{"compound": "quartz (silica)", "space_group": "P3₂21", "system": "complex formed by phosphorus incorporated on the silicon sublattice and fluorine incorporated on the oxygen sublattice (PSi–FO), charge -1, spin 1/2, about C1 symmetry, nucleus: O with 1 Si at 1.60 Å and 1 P at 1.74 Å, 1.74 Å from the atom with the most spin", "method": "r²SCAN on HSE06 geometries", "remark": "this charge is never the stable one; in a test radical the isotropic part was over 25% off the all-electron value", "isotropic ¹⁷O hyperfine coupling a [MHz]": -138, "axial ¹⁷O hyperfine coupling b (A∥ = a + 2b) [MHz]": -18.8}
{"compound": "α-alumina", "space_group": "R3̄c", "system": "complex formed by an interstitial hydrogen atom and an aluminum vacancy (Hᵢ–V_Al), charge 0, spin 1, about C1 symmetry, nucleus: O with 4 Al at 1.87 to 2.01 Å, 2.5 Å from the atom with the most spin", "method": "DD-PBE0 on HSE06 geometries", "remark": "the ground state is unsure", "isotropic ¹⁷O hyperfine coupling a [MHz]": -8.72, "axial ¹⁷O hyperfine coupling b (A∥ = a + 2b) [MHz]": -7.96, "net spin on the atom (in its Voronoi cell) [electrons]": 0.087}
{"compound": "rutile TiO2", "space_group": "P42/mnm", "system": "Al on Ti's site, charge +1, spin 1, about Cs symmetry, nucleus: O with 3 Ti at 1.95 to 1.96 Å, 2.73 Å from the atom with the most spin, mean of 4 alike", "method": "r²SCAN on HSE06 geometries", "remark": "in a test radical the isotropic part was over 25% off the all-electron value", "isotropic ¹⁷O hyperfine coupling a [MHz]": -2.29, "axial ¹⁷O hyperfine coupling b (A∥ = a + 2b) [MHz]": -2.42}
{"compound": "m-hafnium oxide", "system": "cobalt incorporated on the hafnium sublattice (CoHf), charge -2, spin 3/2, about C1 symmetry, nucleus: O with 2 Hf at 1.98 to 2.00 Å and 1 Co at 2.16 Å, 2.16 Å from the atom with the most spin", "method": "r²SCAN on HSE06 geometries", "remark": "in a test radical the isotropic part was over 25% off the all-electron value", "isotropic ¹⁷O hyperfine coupling a [MHz]": -11.6, "axial ¹⁷O hyperfine coupling b (A∥ = a + 2b) [MHz]": -3.09}